Calculated properties

Task: estimate the PET-MAD-S 1.6+D3(BJ) (machine-learned potential) result for Hf4SnS3Se7 (P3m1) (+1.6% uniaxial strain along [1-100]).
Answer: strain energy per atom 2.145 meV/atom and σ_uniaxial (tensile > 0) 1.754 GPa

Task: estimate the PBEsol+D3(BJ) result for a freestanding sheet of InSe (+0.8% uniaxial strain along a shortest lattice vector).
Answer: strain energy per atom 0.204 meV/atom and uniaxial stress (tension positive) 0.415 N/m

Task: estimate the MACE-MPA-0+D3(BJ) (machine-learned potential) result for C₄H₅NO₄Se (P-1) (+2.4% uniaxial strain along [010], other dimensions held).
Answer: strain energy per atom 0.774 meV/atom and σ_uniaxial (tensile > 0) 0.843 GPa

Task: estimate the HSE06 result for ordered Si₀.₅Sn₀.₅ (P-3m1) (-2% uniaxial strain along [11-20]).
Answer: strain energy per atom 4.036 meV/atom and σ_uniaxial (tensile > 0) -2.399 GPa

Q: What does PET-OMAD-S (machine-learned potential) give for RhAg₃Cu₄ (P2/m) (+0.8% biaxial strain in the (001) plane)?
A: The strain energy per atom is 1.408 meV/atom and the average in-plane normal stress (+ tensile, − compressive) is 2.017 GPa.

Q: What does Buckingham (force field) give for TiO₂(B) (C2/m) (+4.5% shear strain between [001] and [010])?
A: The strain energy per atom is 2.718 meV/atom and the shear stress is 1.649 GPa.

Q: What does GFN1-xTB (tight binding) give for RhPt₈ (I4/mmm) (+1.5% uniaxial strain along [001])?
A: The strain energy per atom is 0.364 meV/atom and the σ_uniaxial (tensile > 0) is 0.492 GPa.

Q: What does r2SCAN give for CsUTiTe₅ (Pmma) (+0.8% biaxial strain in the (001) plane) (remark: doubtful)?
A: The strain energy per atom is 0.674 meV/atom.

Task: estimate the r²SCAN-L result for SrMgSn₂Se₄ (Cmmm) (+1.5% biaxial strain in the (100) plane).
Answer: strain energy per atom 3.028 meV/atom and average in-plane normal stress (+ tensile, − compressive) 1.282 GPa

Task: estimate the MACE-MPA-0 (machine-learned potential) result for Ti₈CoPd₃ (P4/mmm) (+3% biaxial strain in the (110) plane).
Answer: strain energy per atom 13.49 meV/atom and average in-plane normal stress (+ tensile, − compressive) 4.150 GPa

Task: estimate the MACE-MPA-0 (machine-learned potential) result for VMn₂GaO₆ (R3) (+1.6% biaxial strain in the (0001) plane).
Answer: strain energy per atom 4.856 meV/atom and average in-plane normal stress (+ tensile, − compressive) 4.386 GPa

Task: estimate the PET-OMAD-S (machine-learned potential) result for ferroelectric LiTaO₃ (-1% uniaxial strain along [1-100]).
Answer: strain energy per atom 0.653 meV/atom and σ_uniaxial (tensile > 0) -2.022 GPa

Q: What does PET-OMat-S (machine-learned potential) give for scheelite-type YVO₄ (-1.2% biaxial strain in the (100) plane)?
A: The strain energy per atom is 2.261 meV/atom and the average in-plane normal stress (+ tensile, − compressive) is -2.473 GPa.

Task: estimate the r²SCAN+rVV10 result for ZrTa₂SnSe₈ (P2/m) (-1% uniaxial strain along [010]).
Answer: strain energy per atom 0.938 meV/atom and σ_uniaxial (tensile > 0) -1.185 GPa

Q: What does PET-OMat-S (machine-learned potential) give for ordered InP₀.₄As₀.₆ (I-4m2) (+0.8% biaxial strain in the (110) plane)?
A: The strain energy per atom is 0.800 meV/atom and the average in-plane normal stress (+ tensile, − compressive) is 0.576 GPa.

Task: estimate the MACE-MPA-0 (machine-learned potential) result for MgCdCoAs₂O₈ (P1) (+0.8% biaxial strain in the (001) plane).
Answer: strain energy per atom 0.743 meV/atom and average in-plane normal stress (+ tensile, − compressive) 1.104 GPa